vdW-DF3-opt2 run on rock-salt RbCl in Fm-3m finished: E_form = -2.13 eV/atom; vs measured: formation enthalpy = -430.4 kJ/mol (rock-salt, 298 K)
revPBE run on L21 AlNbNi2 finished: E_form = -0.44 eV/atom
PET-OMATPES (a learned potential that was trained on r2SCAN), at its own relaxed structure and not DFT's run on B20 RuGe in P213 finished: E_form = -0.28 eV/atom
LAK run on pyrite-type MnTe2 finished: E_form = -0.39 eV/atom; vs measured: formation enthalpy = -0.4263 eV/atom (cubic, 298 K)